First-principles data

ordered Sn0.5Ge0.5 in R3m, under biaxial strain of -0.8% in the (0001) plane by GGA-PBEsol → a-axis length 4.283 Å, unit-cell edge length c 53.58 Å, density ρ 5.599 g/cm³, mean nearest-neighbor separation 2.588 Å, smallest first-neighbour distance of germanium 2.461 Å, maximum distance from Ge to its first-shell neighbors 2.658 Å
Ti2Nb3N5 in P-6m2, +0.8% biaxial strain in the (0001) plane by LDA → a-axis length 2.920 Å, unit-cell edge length c 13.79 Å, density ρ 7.251 g/cm³, mean nearest-neighbor separation 2.169 Å, smallest first-neighbour distance of titanium 2.135 Å, maximum distance from Ti to its first-shell neighbors 2.171 Å